Calculated properties

Formula	Symmetry	Case	Method	Remark	Result
ordered Mg₀.₂₅Zn₀.₇₅Se	P4̄3m	boron at the selenium position, an ordered alloy, with the pure elements as reservoirs	r2SCAN with HSE06 band edges + a polaron self-interaction correction	not checked against measurements	formation energy for EF in the middle of the band gap 6.07 eV; thermodynamically stable charge state at EF = E_VBM + Eg/2 0.00 e
cubic La2O3	Ia-3	interstitial Ta, with the pure elements as reservoirs	rev-vdW-DF2 with HSE06 band edges	a lower state may be missing; an unsure finite-size correction; not checked against measurements	formation energy for EF in the middle of the band gap 0.53 eV; thermodynamically stable charge state at EF = E_VBM + Eg/2 5 e
ordered AlSb₀.₁₂₅As₀.₈₇₅	F4̄3m	tin at the antimony position, an ordered alloy, with the pure elements as reservoirs	rev-vdW-DF2 with HSE06 band edges	not checked against measurements	formation energy for EF in the middle of the band gap 1.54 eV; thermodynamically stable charge state at EF = E_VBM + Eg/2 -1 e
ordered Mg₀.₅Zn₀.₅O	Pmc2₁	lanthanum at the zinc position, an ordered alloy, with the pure elements as reservoirs	r2SCAN with HSE06 band edges	not converged with the cell's size; not checked against measurements	formation energy for EF in the middle of the band gap -3.81 eV; thermodynamically stable charge state at EF = E_VBM + Eg/2 1 e
InAl3As4	P-43m	P on In's site, an ordered alloy, with the pure elements as reservoirs	rev-vdW-DF2 with HSE06 band edges	not checked against measurements	formation energy for EF in the middle of the band gap 1.97 eV; thermodynamically stable charge state at EF = E_VBM + Eg/2 1 e
GaSb (gallium antimonide)	-	gold in an interstitial position, with the pure elements as reservoirs	r2SCAN+rVV10 with HSE06 band edges	an unsure finite-size correction; a lower state may be missing; not checked against measurements	formation energy for EF in the middle of the band gap 1.77 eV; thermodynamically stable charge state at EF = E_VBM + Eg/2 1 e
ZnTe (zinc telluride)	-	strontium at the zinc position, with the pure elements as reservoirs	hybrid DFT (HSE06)	not checked against measurements	formation energy for EF in the middle of the band gap -0.57 eV; thermodynamically stable charge state at EF = E_VBM + Eg/2 0.00 e; formation energy (charge +2, Fermi level at VBM) -0.86 eV; formation energy (charge 0, Fermi level at VBM) -0.57 eV
galena (lead sulfide)	-	gallium at the lead position, with the pure elements as reservoirs	hybrid DFT (HSE06)	not checked against measurements	formation energy for EF in the middle of the band gap 0.16 eV; thermodynamically stable charge state at EF = E_VBM + Eg/2 1 e; formation energy (charge +1, Fermi level at VBM) -0.24 eV; formation energy (charge -1, Fermi level at VBM) 1.19 eV
wurtzite BeO	P63mc	Er on Be's site, with the pure elements as reservoirs	hybrid DFT (HSE06)	the guest's 4f shell is frozen; not checked against measurements	formation energy for EF in the middle of the band gap 3.77 eV; thermodynamically stable charge state at EF = E_VBM + Eg/2 1 e; formation energy (charge +1, Fermi level at VBM) -1.01 eV; formation energy (charge 0, Fermi level at VBM) 6.79 eV; formation energy (charge -1, Fermi level at VBM) 14.91 eV; formation energy (charge -2, Fermi level at VBM) 23.46 eV
ZrSiO4	I41/amd	Pt on Si's site, with the pure elements as reservoirs	r2SCAN with HSE06 band edges	not checked against measurements	formation energy for EF in the middle of the band gap 11.02 eV; thermodynamically stable charge state at EF = E_VBM + Eg/2 -1 e
ordered In₀.₇₅Al₀.₂₅As	P4̄3m	calcium at the aluminum position, an ordered alloy, with the pure elements as reservoirs	hybrid DFT (HSE06)	not checked against measurements	formation energy for EF in the middle of the band gap 0.39 eV; thermodynamically stable charge state at EF = E_VBM + Eg/2 -1 e; formation energy (charge -1, Fermi level at VBM) 0.91 eV
ordered AlSb₀.₅As₀.₅	P4̄m2	molybdenum at the aluminum position, an ordered alloy, with the pure elements as reservoirs	r2SCAN+rVV10 with HSE06 band edges	not checked against measurements	formation energy for EF in the middle of the band gap 2.88 eV; thermodynamically stable charge state at EF = E_VBM + Eg/2 1 e
zinc-blende ZnS	F-43m	Ag on Zn's site, with the pure elements as reservoirs	r2SCAN with HSE06 band edges	not checked against measurements	formation energy for EF in the middle of the band gap 2.00 eV; thermodynamically stable charge state at EF = E_VBM + Eg/2 -1 e
bixbyite dysprosium oxide	-	zinc in an interstitial position, with the pure elements as reservoirs	r2SCAN with HSE06 band edges	a lower state may be missing; the guest's 4f shell is frozen; not checked against measurements	formation energy for EF in the middle of the band gap 1.53 eV
antimonselite (antimony selenide)	-	bromine at the selenium position, on the 4c site with 3 Sb neighbours at a mean 2.76 Å, with the pure elements as reservoirs	r2SCAN+rVV10 with HSE06 band edges	a lower state may be missing; not checked against measurements	formation energy for EF in the middle of the band gap -0.39 eV; thermodynamically stable charge state at EF = E_VBM + Eg/2 1 e
ordered Ga₀.₈₇₅Al₀.₁₂₅As	F4̄3m	calcium at the gallium position, an ordered alloy, on the 24g site with 4 As neighbours at a mean 2.46 Å, with the pure elements as reservoirs	r2SCAN with HSE06 band edges	not checked against measurements	formation energy for EF in the middle of the band gap 0.30 eV; thermodynamically stable charge state at EF = E_VBM + Eg/2 -1 e